Computed values

Formula & Symmetry & Functional & Mean imaginary dielectric constant ε₂ due to interband transitions at wavelengths of 800 to 2500 nm \\
\hline
PtIrS$_{4}$ & #12 & r²SCAN+rVV10 & 15 \\
Ca2NiP2 & C2/m & r2SCAN & 9.6 \\
MgRhSb & #62 & r2SCAN & 27 \\
La$_{4}$YTe$_{5}$ & #139 & r²SCAN+rVV10 & 6.0 \\
Sc$_{3}$Pd$_{4}$P$_{4}$ & #71 & r2SCAN & 21 \\
IrPt$_{2}$Ge$_{4}$ & #12 & r2SCAN & 28 \\
Ba$_{2}$In$_{4}$Ga$_{3}$Al & #115 & r2SCAN & 29 \\
Sc5P3 & P63/mcm & r2SCAN & 25 \\
YMnB & #129 & r²SCAN+rVV10 & 24 \\
MgHf$_{3}$Rh$_{4}$ & #166 & r2SCAN & 19 \\
Ca$_{6}$AgZn & #139 & r2SCAN & 20 \\
La$_{2}$Rh$_{5}$Sb$_{2}$ & #123 & r2SCAN & 46 \\
Ca$_{3}$Cu$_{2}$Zn & #123 & r2SCAN & 7.3 \\
Sc3ZrSb4 & Cmmm & r²SCAN+rVV10 & 11 \\
Ba2Ga3Al4Si & P-4m2 & r2SCAN & 22 \\
Ba$_{2}$NiSi$_{3}$ & #189 & r2SCAN & 15 \\